Compound	System	Theory	Remark	Result
MgO in the rock-salt structure with Be occupying 3 of the 16 Mg sites in the cell	stress-free P1 structure, one SQS configuration, axes of the pseudocubic cell with a ≤ b ≤ c	r2SCAN+rVV10	not checked against measurements	lattice parameter a 4.147 Å; lattice parameter b 4.166 Å; c-axis lattice constant 4.172 Å; formula-unit volume 18.01 Å^3; maximum deviation of the cell angles from 90° 0.4 degrees
the gas-phase reaction SnMe3(SiH3) → SnMe3 + SiH3	-	CCSD(T)//PBE0-D3(BJ)	-	bond dissociation energy at 298 K (as an enthalpy) 280.7 kJ/mol